Calculated properties

| Compound | Space group | Case | Functional | Remark | Result |
|---|---|---|---|---|---|
| Ga2Al2GeO8 | C2/m, No. 12 | - | HSE06 | - | calculated smallest direct gap 4.98 eV; calculated Eg^SOC 4.92 eV |
| NbPd2 | Immm | (110) surface, slab: large | the study of adsorption in BEEF-vdW (on RPBE's structures) | - | BEEF-vdW ensemble standard deviation of the CO adsorption energy 0.17 eV |
| InTa3O9 | P21/m, No. 11 | substitutional Hf impurity at the In site (Hf_{In}) | the study of a defect in HSE06 (with r2SCAN's lattice and size correction) | - | HSE06 donor ionization energy 0.06 eV; deepest defect transition level measured from the nearer of the VBM and CBM (HSE06) 0.06 eV |
| ordered Mg0.25Cd0.75Se | P-43m, No. 215 | - | G0W0 with spin-orbit coupling | - | calculated band gap 2.26 eV |
| CrVO4-type VPO4 | - | - | HSE06 | - | calculated band gap 3.18 eV |
| RbNi2F6 | Fd-3m, No. 227 | - | r2SCAN | - | volumetric mass density 4.18 g/cc; decomposition energy ΔEd (compound minus competing phases) -4 meV per atom; energy of cohesion 4.08 eV atom⁻¹; DOS at EF 0.18 per eV per atom |
| Sc2CBi | P63/mmc, No. 194 | - | r2SCAN+rVV10 | - | V/N 18.6 Å3/atom |
| Ni3B | Pnma, No. 62 | Cu interstitial (Cu_{i}) | r2SCAN | with one B atom pushed out of its site | effective volume of one added copper atom 15.3 Å³ |
| ordered W0.5Mo0.5O3 | Amm2, No. 38 | - | r2SCAN | - | hole polaron level depth (ε_pol − E_VBM) 1.05 eV; hole self-trapping energy 0.25 eV; depth of the self-trapped hole level on O 1.05 eV |
| normal spinel Mg2SnO4 | Fd-3m, No. 227 | - | HSE06 | - | calculated band gap 3.83 eV |
| (111) half-Heusler ZrRuSb surface | - | - | r2SCAN | - | surface formation energy 1.43 J m⁻² |
| (101) ScZr2Co surface | Pnma, No. 62 | no spin | r2SCAN | - | surface formation energy 1.70 J m⁻² |
| Hf5N2 | C2/c | (22-1) surface | r2SCAN | - | surface formation energy 2.05 J m⁻² |
| CaFe3O5 | Cmcm | - | r2SCAN | - | magnetization M 0.00 μB/atom |
| BaCaBi | I4/mmm, No. 139 | - | r2SCAN+rVV10 | - | magnetization M 0.00 μB/atom |
| PtGe2 | Pnnm, No. 58 | dilute solid solution of zinc | r2SCAN | - | heat of solution of zinc on the platinum sublattice 0.62 eV; enthalpy of solution of Zn substituting for Pt at the solubility limit 0.88 eV; misfit volume of substitutional zinc on the platinum sublattice 2.0 Å³; solute–vacancy binding energy of Zn substituting for Pt 0.56 eV |